* gas-phase reaction Si2Cl6 → SiCl2SiCl3 + Cl: rev-vdW-DF2//PBE0-D3(BJ) (remark: not checked against measurements) reaction enthalpy at 298 K 429.3 kJ/mol
* the gas-phase reaction Hdmap → CH3C(CH2)OH + HN(CH3)2, Hdmap: 1-dimethylamino-2-propanol: rev-vdW-DF2//PBE0-D3(BJ) (remark: not checked against measurements) reaction enthalpy at 298 K 59.8 kJ/mol
* gas-phase reaction Ru(CH2CHCH2)2(cod) → Ru(CH2CHCH2)(cod) + CH2CHCH2, cod: 1,5-cyclooctadiene: ωB97M-V//PBE0-D3(BJ) (remark: not checked against measurements; unsure, as CCSD(T) disagrees) reaction enthalpy at 298 K 246.6 kJ/mol
* gas-phase reaction Sn(NEt2)4 + H2O → Sn(NEt2)3(OH) + HNEt2: ωB97M-V//PBE0-D3(BJ) (remark: not checked against measurements) reaction enthalpy at 298 K -31.6 kJ/mol, Gibbs energy of reaction at 298 K and 1 bar -48 kJ/mol, Gibbs energy of reaction at 500 K and 1 bar -59 kJ/mol, Gibbs energy of reaction at 700 K and 1 bar -71 kJ/mol
* the gas-phase reaction AlH2Br → AlH + HBr: CCSD(T)//PBE0-D3(BJ) (remark: not checked against measurements) reaction enthalpy at 298 K 270.7 kJ/mol
* gas-phase reaction Al(N(CH3)2)(C2H5)2 → AlH(C2H5)2 + CH3NCH2: RPBE//PBE0-D3(BJ) (remark: not checked against measurements) reaction enthalpy at 298 K 142.8 kJ/mol
* gas-phase reaction CoCl2(tmeda) + H2 → CoHCl(tmeda) + HCl, tmeda: tetramethylethylenediamine: PBE0-D3(BJ) (remark: not checked against measurements) reaction enthalpy at 298 K 166.9 kJ/mol, reaction entropy at 298 K and 1 bar 36 J/(mol K)
* exchange reaction Si(CH3)3(N(CH3)2) (g) + BH3 (g) → SiH(CH3)2(N(CH3)2) (g) + BH2CH3 (g): CCSD(T)//ωB97X-D3(BJ) (remark: not checked against measurements) reaction enthalpy at 298 K -5.6 kJ/mol